According to r2SCAN with semicore states, an O atom (bonded to 2 Ga and 2 Zn at 1.95 to 2.02 Å) in amorphous phase of In-Ga-Zn-O with 1:4:1 cation stoichiometry (melt-quench model no. 2, without defects) (remark: such values missed their lab check; a learned potential made the glass) has a ¹⁷O QCC (C_Q) of 3.10 MHz. According to LAK on r2SCAN geometries, an O atom (bonded to 4 In; 3.27 Å from the defect) at interstitial H (charge -1; as H on metal; nearest metals In at 1.8 Å, In at 2.1 Å, Zn at 2.2 Å, Zn at 2.8 Å and Ga at 3.0 Å) in amorphous phase of In-Ga-Zn-O with 4:1:1 cation stoichiometry (remark: such values missed their lab check; a learned potential made the glass; the structure isn't a minimum in HSE06; usually not the lowest form at this charge) has a ¹⁷O QCC (C_Q) of -2.55 MHz. According to HSE06 on r2SCAN geometries, an O atom (bonded to 4 In; 2.67 Å from the defect) at an O vacancy (charge 0; the missing O was bonded to 3 In; nearest metals In at 1.8 Å, In at 2.0 Å, In at 2.0 Å, Ga at 3.2 Å and In at 3.6 Å) in amorphous InGaO_x (In/Ga = 1/1) (remark: such values missed their lab check; a learned potential made the glass) has a ¹⁷O QCC (C_Q) of 2.25 MHz. According to LAK on r2SCAN geometries, an O atom (bonded to 1 Ga and 3 Zn; 3.73 Å from the defect) at interstitial H (charge -1; as a hydroxyl; nearest metals Zn at 2.4 Å, Ga at 2.4 Å, Zn at 2.4 Å, Zn at 2.7 Å and Zn at 2.7 Å) in amorphous Ga-Zn oxide (Ga:Zn = 1:2) (remark: such values missed their lab check; a learned potential made the glass; metals trap two of the electrons, and in HSE06 such forms are almost never as stable as charge +1; the sign means little, as η is near 1) has a ¹⁷O QCC (C_Q) of -2.42 MHz. According to LAK on r2SCAN geometries, an O atom (bonded to 2 In and 1 Ga; 2.90 Å from the defect) at an O vacancy (charge 0; the missing O was bonded to 3 In and 1 Ga; nearest metals Ga at 1.6 Å, In at 1.8 Å, In at 2.4 Å, In at 2.7 Å and In at 3.4 Å) in amorphous In-Ga-Zn oxide (In:Ga:Zn = 3:1:1) (remark: such values missed their lab check; a learned potential made the glass) has a ¹⁷O QCC (C_Q) of 5.21 MHz. At the r2SCAN with semicore states level, an O atom (bonded to 4 In at 2.04 to 2.43 Å) in amorphous InZnO_x (In/Zn = 5/1) (melt-quench model no. 1, without defects) (remark: such values missed their lab check; a learned potential made the glass) shows a ¹⁷O QCC (C_Q) of 3.23 MHz. At the r²SCAN level, an O atom (bonded to 2 In, 1 Ga and 1 Zn; to 2 In and 1 Ga without the defect; 3.60 Å from the defect) at interstitial H (charge +1; as a hydroxyl; nearest metals Zn at 2.4 Å, In at 2.6 Å, Ga at 2.6 Å, In at 2.7 Å and In at 2.8 Å) in amorphous phase of In-Ga-Zn-O with 10:1:1 cation stoichiometry (remark: such values missed their lab check; a learned potential made the glass; the sign means little, as η is near 1) shows a ¹⁷O QCC (C_Q) of 3.55 MHz and an electric field gradient asymmetry parameter of 0.96. At the LAK on r2SCAN geometries level, an O atom (bonded to 2 In and 2 Zn; 3.53 Å from the defect) at an O vacancy holding one H (charge +1; as H on metal; the missing O was bonded to 1 In, 1 Ga and 1 Zn; nearest metals Ga at 1.8 Å, Zn at 1.9 Å, In at 2.2 Å, Zn at 3.2 Å and Ga at 3.2 Å) in amorphous InGaZnO4 quenched at 270 K/ps (remark: such values missed their lab check; a learned potential made the glass) shows a ¹⁷O QCC (C_Q) of 1.99 MHz.